Simulation summary

Q: What does PBEsol give for Zr3Cu [Pm-3m] (-1.5% uniaxial strain along [111], other dimensions held)?
A: The DOS near E_F (about ±0.2 eV) is 1.184 states/eV per atom, the average electron speed at the Fermi level is 3.077 10⁵ m/s, the elastic strain energy is 2.167 meV/atom and the uniaxial stress (+ tensile, − compressive) is -2.314 GPa.

Task: estimate the TPSS result for PbSnSe3 [R3m].
Answer: DOS near E_F (about ±0.2 eV) 0.281 states/eV per atom

Q: What does r2SCAN give for hexagonal TaBaSe₂ [No. 187]?
A: The DOS near E_F (about ±0.2 eV) is 0.435 states/eV per atom and the average electron speed at the Fermi level is 5.170 10⁵ m/s.

Task: estimate the rev-vdW-DF2 result for tetragonal ordered TiTa₀.₅Nb₀.₅Ru₂ [No. 123] (remark: doubtful).
Answer: DOS near E_F (about ±0.2 eV) 0.867 states/eV per atom

Q: What does RPBE+D3 give for monoclinic ordered ZnGeSe₁.₅Te₁.₅ [No. 8] (remark: doubtful)?
A: The DOS near E_F (about ±0.2 eV) is 0.339 states/eV per atom.

Task: estimate the LDA result for ZrTiSe4 [P2/m].
Answer: DOS near E_F (about ±0.2 eV) 0.230 states/eV per atom

Q: What does PBE give for tetragonal NbO₂ [No. 141] ((001) biaxial strain, ε = -1.5%)?
A: The DOS near E_F (about ±0.2 eV) is 0.233 states/eV per atom, the elastic strain energy is 11.96 meV/atom and the average in-plane stress (σ_xx + σ_yy)/2 (tensile > 0) is -11.07 GPa.

Task: estimate the LDA result for tetragonal TlAsGe₂N₄ [No. 82] (pressurized to 4 GPa).
Answer: DOS near E_F (about ±0.2 eV) 0.698 states/eV per atom

Task: estimate the PBE result for CaF2-type CoSi₂ ((110) biaxial strain, ε = -0.75%).
Answer: DOS near E_F (about ±0.2 eV) 0.337 states/eV per atom and average electron speed at the Fermi level 7.515 10⁵ m/s

Task: estimate the rSCAN result for hexagonal CoAl₇ [No. 187].
Answer: DOS near E_F (about ±0.2 eV) 0.391 states/eV per atom, DOS spin polarization near E_F -14.22 % and highest spin moment of any atom 0.874 μ_B

Task: estimate the PBE result for orthorhombic AuCuO₄ [No. 38].
Answer: DOS near E_F (about ±0.2 eV) 0.666 states/eV per atom

Task: estimate the LDA result for SnGe3 [R3m] (+4.5% shear strain between [0001] and [1-100]).
Answer: DOS near E_F (about ±0.2 eV) 0.096 states/eV per atom

Q: What does r2SCAN give for trigonal Ge₂Au₂Te₅ [No. 164] (remark: doubtful)?
A: The DOS near E_F (about ±0.2 eV) is 0.420 states/eV per atom.

Task: estimate the r2SCAN result for B2 AgGd [Pm-3m] (remark: doubtful).
Answer: DOS near E_F (about ±0.2 eV) 1.032 states/eV per atom and DOS spin polarization near E_F 25.06 %

Task: estimate the PBE result for Zn3InPAs2 [P-6m2].
Answer: DOS near E_F (about ±0.2 eV) 0.444 states/eV per atom

Task: estimate the r2SCAN+rVV10 result for monoclinic Pt₃NiGeSi₃ [No. 6].
Answer: DOS near E_F (about ±0.2 eV) 0.272 states/eV per atom

Task: estimate the WC result for a freestanding sheet of WReS₄.
Answer: DOS near E_F (about ±0.2 eV) 0.476 states/eV per atom

Task: estimate the vdW-DF-cx result for L12 YAl₃ [No. 221].
Answer: DOS near E_F (about ±0.2 eV) 0.323 states/eV per atom, average electron speed at the Fermi level 7.636 10⁵ m/s, Hill shear modulus 64.07 GPa, Hill-averaged Young's modulus 151.3 GPa, C11 160.2 GPa and C12 38.49 GPa

Task: estimate the LDA result for tetragonal SnZr₂CGe₂ [No. 119] (remark: doubtful).
Answer: DOS near E_F (about ±0.2 eV) 0.435 states/eV per atom

Task: estimate the PBE result for tetragonal CoNiSi₄ [No. 123].
Answer: DOS near E_F (about ±0.2 eV) 0.189 states/eV per atom

Task: estimate the PBE result for trigonal CrMoN₂ [No. 164] ((11-20) plane strained biaxially by -2.25%, remaining dimensions unchanged) (remark: doubtful).
Answer: DOS near E_F (about ±0.2 eV) 0.642 states/eV per atom, average electron speed at the Fermi level 4.524 10⁵ m/s, elastic strain energy 27.52 meV/atom and average in-plane stress (σ_xx + σ_yy)/2 (tensile > 0) -22.36 GPa

Task: estimate the WC result for L12 TiZn3 [Pm-3m].
Answer: DOS near E_F (about ±0.2 eV) 0.766 states/eV per atom and average electron speed at the Fermi level 3.658 10⁵ m/s

Task: estimate the LDA+SOC result for trigonal InGaSbCl [No. 156] (pressurized to 1 GPa).
Answer: DOS near E_F (about ±0.2 eV) 0.316 states/eV per atom

Q: What does r2SCAN give for rhombohedral BiPFe₂O₆ [No. 160] (nonmagnetic calculation)?
A: The DOS near E_F (about ±0.2 eV) is 0.707 states/eV per atom.